## (001) Al₂Cu surface [C2/m, #12], 18.0 Å thin film
DFT (PBE) results
work function: 4.1 eV

## CuTaS₃ [Pnma, #62], niobium dopant on a tantalum site (NbTa), 1/8 substitution
AM05 results
remark: doubtful: it includes the strain energy of another functional's geometry
substitution energy: 0.1 eV

## Zn₆SSe₅ [P1, #1], arsenic dopant on a selenium site (AsSe) (site 2 of 5), 1/10 substitution
AM05 results
remark: doubtful: it includes the strain energy of another functional's geometry
substitution energy: 2.0 eV

## YNbO4 [P2/c]
MACE-MPA-0 (machine-learned potential) results
remark: without LO-TO splitting
highest zone-center phonon frequency: 756 cm⁻¹
lab value: YNbO4 (M fergusonite (monoclinic), C2/c): highest zone-centre phonon 832 cm⁻¹ (Raman-active modes only, Raman spectroscopy)

## Sn₂GeSi [R3m, #160]
DFT (PBE) results
remark: doubtful
elastic constant C44: 28.23 GPa
Poisson's ratio (Hill average): 0.245
Vickers hardness (empirical estimate): 4.669 GPa
longitudinal speed of sound in a polycrystal: 4.340 km/s
transverse speed of sound in a polycrystal: 2.524 km/s
elastic Debye temperature: 271.6 K

## Ge₂Si₃C₃Sn₂ [P3m1, #156], neutral antisite carbon on the silicon sublattice (CSi) (site 3 of 3), 30-atom host supercell
r2SCAN meta-GGA results
density of states within about 0.4 eV of the Fermi level: 0.062 states/eV per atom

## (001) NaCl-type lithium bromide surface, 8.1 Å thin film
HSE06@PBE results
calculated band gap: 6.0 eV
lab value: bulk LiBr (rock salt, Fm-3m): band gap 7.6 eV (mostly low-temperature values)

## K2Pb2Si2O7 [P-3]
DFT (PBE) results
remark: doubtful
hole mass (harmonic mean over directions): 2.639 m_e

## WAu₃ [Fm-3m, #225]
DFT (PBEsol) results
remark: doubtful
density of states within about 0.4 eV of the Fermi level: 0.854 states/eV per atom

## (010) Fe₂Co₂PtNi surface [Amm2, #38], 3.6 Å thin film
DFT (PBEsol) results
work function: 4.9 eV

## wurtzite GaN [P63mc], (10-10) surface, 5.6 Å film
DFT-LDA results
remark: doubtful: it includes the strain energy of another functional's geometry
surface energy: 1.9 J/m²

## BaMgMnO3 [C2]
DFT (PBE) results
largest spin moment on one atom: 4.202 μB

## LiGaO₂ (lithium metagallate) [P4₁2₁2, #92]
DFT (PBEsol) results
lattice constant a: 5.300 Å
lattice constant c: 6.386 Å
density: 4.023 g/cm³
mean distance to the nearest neighbour: 1.863 Å
shortest distance between two atoms: 1.839 Å
lab value: LiGaO2 (phase not stated): density 4187 kg/m³ (single crystal, orthorhombic 2mm)

## Hg₄ZnSe₅ [R3m, #160]
LAK results
calculated band gap: 0.0 eV

## Mg₂GeO₂Se₂ [Cm, #8]
DFT (PBEsol) results
hole mass (harmonic mean over directions): 1.173 m_e

## (001) rutile vanadium(IV) oxide surface [P4₂/mnm, #136], 5.7 Å thin film
DFT-LDA results
remark: doubtful: it includes the strain energy of another functional's geometry
surface energy: 1.6 J/m²

## MgZn₄S₅ [Imm2, #44]
r2SCAN+D3(BJ)-ATM results
hole mass (harmonic mean over directions): 0.459 m_e

## K2Sn2AsSb [P3m1]
PBE0@PBE results
calculated smallest direct gap: 0.877 eV

## (0001) AuInSn surface [R-3m, #166], 15.3 Å thin film
DFT (PBEsol) results
surface energy: 0.5 J/m²

## V₂MnFe [P4/mmm, #123]
MACE-MPA-0 (machine-learned potential) results
lowest optical phonon at the zone centre (negative if imaginary): 155.2 cm⁻¹

## GaAlAsBi [R3m], neutral Ga-on-As antisite, 28-atom cell
DFT-LDA results
mean outward shift of the defect site's first shell of neighbours: -0.061 Å
largest shift of a host atom: 0.114 Å

## YScN2 [P3m1], Zr substituting for Y (site 1 of 3), 1 in 9
DFT-LDA results
lattice constant a: 3.267 Å
lattice constant c: 15.96 Å
mean distance from the doped site to its 6 nearest neighbours: 2.249 Å
change in volume per atom: -1.036 %

## Cd₂Zn₂Te₃Se [Fmm2, #42]
PBE+D3 results
remark: doubtful: it includes the strain energy of another functional's geometry
energy of mixing from CdZnTe2 and CdZnSe2 in the P-4m2 structure: 8.307 meV/atom

## SnSi₃C₄ [P-43m, #215], neutral vacancy on the tin sublattice (VSn), 64-atom host supercell
r2SCAN meta-GGA results
mean outward shift of the defect site's first shell of neighbours: 0.001 Å
largest shift of a host atom: 0.051 Å

## (010) HfWO₄ surface [Cmmm, #65], 6.9 Å thin film
r2SCAN meta-GGA results
mean distance to the nearest neighbour: 1.956 Å
distance between the film's outermost nuclei: 6.214 Å
shortest distance between two atoms: 1.869 Å

## In3PAsSb [Imm2], neutral In vacancy (next to 2 As and 2 P), 30-atom cell, from the pure elements
r2SCAN+D4 results
remark: doubtful: it includes the strain energy of another functional's geometry
formation energy: 4.0 eV

## Cr [Im-3m], (110) surface, 6.0 Å film
optB88-vdW results
remark: doubtful: it includes the strain energy of another functional's geometry
surface energy: 3.5 J/m²
lab value: Cr (Im-3m): mean surface energy 2.3 J/m² (at the melting point)

## (010) TiNbO₄ surface [Cmmm, #65], 13.6 Å thin film
DFT (PBEsol) results
work function: 4.5 eV

## Y3TaO7 [Cmcm]
MACE-MPA-0 (machine-learned potential) results
formation energy: -3.5 eV per atom

## Ge2Sb2Se5 [P-3m1], sheet, 1 layer
rev-vdW-DF2 results
cleavage energy: 0.3 J/m²

## normal spinel Mg2SnO4 [Fd-3m]
r2SCAN meta-GGA results
volume: 11 Å³ per atom

## NiH [Fm-3m], (110) surface, 10.5 Å film
DFT (PBE) results
distance between the film's outermost nuclei: 9.089 Å
shortest distance between two atoms: 1.720 Å